Computed values

According to ωB97X-D3(BJ), gaseous Mo(iPr)Cl5⁻ (doublet, anion of: pentachloro(isopropyl)molybdenum) has a θ_max(Cl–Mo–Cl) of 170 degrees.
According to ωB97X-D3(BJ), gaseous Mo(tBu)Cl5 (name: (tert-butyl)pentachloromolybdenum) (remark: the neutral has a lower form) has a θ_max(Cl–Mo–Cl) of 168 degrees.
At the ωB97X-D3(BJ) level, gaseous MoEtCl4⁻ (triplet, anion of: tetrachloro(ethyl)molybdenum) shows a θ_max(Cl–Mo–Cl) of 174 degrees.